| Crystal | Case | Functional | Wiberg bond order from Fe to the ligand's amine N | Wiberg bond order from Fe to hydroxide | Lowest Wiberg bond order from Fe to water | Highest Wiberg bond order from Fe to water |
|---|---|---|---|---|---|---|
| [Fe(C₂H₈N₂)(OH)(H₂O)₃]⁺ cation in water | distorted octahedral, quintet, ligand bound by 2 amine N; ligand, in any protonation state: ethylenediamine | ωB97M-V/SMD//B3LYP-D4 with no outer waters | 0.18 | 0.36 | 0.11 | 0.12 |